Computed values

compound  system  functional  remark  result
amorphous oxide with a metal composition of In:Ga:Zn = 4:1:1  O atom (bonded to 1 In and 2 Zn; 3.17 Å from the defect) at interstitial H (charge -1; as H on metal; nearest metals Zn at 1.7 Å, In at 2.1 Å, Ga at 2.2 Å, In at 3.2 Å and In at 3.7 Å)  DFT (r2SCAN)  not checked against measurements; a learned potential made the glass; usually not the lowest form at this charge; includes a lasting rearrangement of the glass; without the cell's charged background, about 0.2 eV higher per unit of positive charge; with the core hole its sign may differ  initial-state O 1s binding energy relative to the average for oxygen in the defect-free film -0.05 eV; initial-state O 1s core-level shift (CLS) from the same atom's binding energy in the pristine structure 0.27 eV
(Zn, Nb)-codoped w-GaN with Zn on 8.33% and Nb on 4.17% of cation sites  stress-free, one quasi-random Ga42Zn4Nb2N48 cell, uniform polarization reversal through the layered hexagonal structure  r2SCAN+rVV10  this method missed its lab check; real films switch at far lower fields  forward-switching intrinsic E_c, from the steepest gradient of the energy–polarization path 33.5 MV/cm; homogeneous-switching coercive field from the path's steepest slope, backward 34.4 MV/cm